Calculated properties

Q: What does HSEsol give for Zn3SSeTe (Imm2, no. 44)?
A: The theoretical minimum direct energy gap is 1.908 eV.